Simulation summary

## CrCuTe4 [P2/m]
PBEsol+SOC results
magnetization M: 0.4 μB/atom

## Ca2AsF [Pmmn]
r2SCAN results
hole effective mass (harmonic mean over directions): 0.365 m_e
max. Γ phonon freq. (computed cell): 327.2 cm^-1

## MgTi5 [P-6m2], at 10 GPa
LDA results
V/N: 16 Å³/atom

## Ag2CdSiSe2S2 [Pc]
HSE06 results
V/N: 24 Å³/atom